Relaxed structures from a DFT study of Al(CH3)2Cl adsorbed on Al-terminated θ-CuAl2(001) precovered with 2.2 hfac per nm²

They can include metastable forms and reference structures, such as a clean host or a free molecule. Learned potentials proposed many of the starting structures, and made any amorphous part.

A slab (Al80C20Cu30F24H4O8), relaxed in rev-vdW-DF2 with the first 60 atoms held:
166
Lattice="13.5152 0 0 0 13.5152 0 0 0 30" pbc="T T F"
Al 2.275 0.068 6
Al 5.474 0.428 6
Al 13.447 2.275 6
Al 3.131 2.635 6
Al 7.681 2.771 6
Al 10.88 3.131 6
Al 5.338 4.978 6
Al 8.537 5.338 6
Al 13.087 5.474 6
Al 2.771 5.834 6
Al 10.744 7.681 6
Al 0.428 8.041 6
Al 4.978 8.177 6
Al 8.177 8.537 6
Al 2.635 10.384 6
Al 5.834 10.744 6
Al 10.384 10.88 6
Al 0.068 11.24 6
Al 8.041 13.087 6
Al 11.24 13.447 6
Cu 0 0 7.218
Cu 9.461 1.352 7.218
Cu 5.406 2.703 7.218
Cu 1.352 4.055 7.218
Cu 10.812 5.406 7.218
Cu 6.758 6.758 7.218
Cu 2.703 8.109 7.218
Cu 12.164 9.461 7.218
Cu 8.109 10.812 7.218
Cu 4.055 12.164 7.218
Al 3.987 0.924 8.435
Al 7.186 1.284 8.435
Al 11.736 1.419 8.435
Al 1.419 1.779 8.435
Al 9.393 3.627 8.435
Al 12.591 3.987 8.435
Al 3.627 4.122 8.435
Al 6.826 4.482 8.435
Al 1.284 6.33 8.435
Al 4.482 6.69 8.435
Al 9.033 6.826 8.435
Al 12.232 7.186 8.435
Al 6.69 9.033 8.435
Al 9.889 9.393 8.435
Al 0.924 9.529 8.435
Al 4.122 9.889 8.435
Al 12.096 11.736 8.435
Al 1.779 12.096 8.435
Al 6.33 12.232 8.435
Al 9.529 12.591 8.435
Cu 0 0 9.653
Cu 9.461 1.352 9.653
Cu 5.406 2.703 9.653
Cu 1.352 4.055 9.653
Cu 10.812 5.406 9.653
Cu 6.758 6.758 9.653
Cu 2.703 8.109 9.653
Cu 12.164 9.461 9.653
Cu 8.109 10.812 9.653
Cu 4.055 12.164 9.653
Al 5.502 0.44 10.742
Al 13.404 2.289 10.746
Al 5.302 5.029 10.717
Al 8.242 8.525 10.721
Al 0.138 11.199 10.746
Al 13.119 5.503 10.763
Al 10.786 7.687 10.833
Al 0.457 8.019 10.786
Al 11.18 13.393 10.817
Al 2.281 0.14 10.897
Al 3.133 2.658 10.878
Al 7.675 2.808 10.897
Al 10.816 3.168 10.888
Al 8.533 5.325 10.851
Al 2.785 5.823 10.912
Al 4.996 8.166 10.916
Al 2.732 10.35 10.914
Al 5.825 10.743 10.893
Al 10.357 10.847 10.911
Al 8.034 13.104 10.865
Cu 5.39 2.827 12.034
Cu 13.444 0.004 12.13
Cu 1.37 4.017 12.056
Cu 10.821 5.447 12.149
Cu 6.825 6.781 12.09
Cu 12.148 9.444 12.138
Cu 8.104 10.872 12.113
Cu 9.369 1.44 12.193
Cu 2.803 8.058 12.217
Cu 4.04 12.222 12.196
Al 11.677 1.572 13.021
Al 9.152 7.064 13.01
Al 12.038 11.746 13.046
Al 1.643 11.99 13.006
Al 12.655 4.108 13.098
Al 12.546 7.102 13.05
Al 6.872 9.04 13.062
Al 0.938 9.478 13.072
Al 4.223 1.029 13.176
Al 6.464 4.648 13.2
Al 6.342 12.509 13.151
Al 7.044 1.579 13.368
Al 0.795 1.955 13.354
Al 9.488 3.795 13.388
Al 3.534 3.97 13.412
Al 1.543 6.164 13.395
Al 4.66 6.747 13.411
Al 9.912 9.525 13.406
Al 9.175 12.832 13.368
Al 3.983 10.063 13.455
O 7.836 4.026 14.345
O 5.506 9.254 14.306
O 10.607 12.084 14.285
O 3.346 2.263 14.363
O 2.522 5.012 14.744
O 7.886 12.635 14.713
O 10.428 3.343 14.866
C 2.05 2.001 15.015
O 3.121 10.303 15.009
C 10.279 10.836 15.035
C 7.48 2.757 15.059
C 5.096 8.026 15.057
F 12.651 10.897 15.211
F 2.812 13.255 15.178
F 7.479 7.708 15.313
F 5.425 3.931 15.506
F 11.751 1.017 15.799
C 9.89 2.488 15.757
C 1.826 4.415 15.771
C 8.051 11.775 15.761
C 2.198 0.758 15.88
C 8.587 2.176 15.855
C 1.597 3.099 15.9
C 11.492 10.573 15.913
C 9.096 10.947 15.916
C 6.264 7.654 15.97
C 3.962 8.282 15.979
C 3.156 9.36 15.96
C 6.368 3.077 16.053
F 5.718 11.735 16.169
F 0.996 0.296 16.284
F 0.883 6.527 16.277
F 11.576 9.278 16.272
F 5.718 1.958 16.43
F 6.122 6.4 16.444
H 8.283 1.438 16.597
C 10.928 1.798 16.602
F 0.864 9.389 16.568
H 1.001 2.793 16.762
C 1.389 5.388 16.838
H 3.853 7.57 16.797
H 9.095 10.294 16.791
C 6.939 11.89 16.77
F 2.959 0.947 16.979
F 6.416 8.473 17.035
C 2.131 9.593 17.045
F 11.548 11.315 17.038
F 11.751 2.676 17.22
F 6.792 3.699 17.175
F 6.924 13.128 17.337
F 10.409 0.978 17.53
F 2.174 10.872 17.489
F 2.442 5.77 17.608
F 0.448 4.88 17.654
F 7.033 10.993 17.763
F 2.289 8.777 18.107
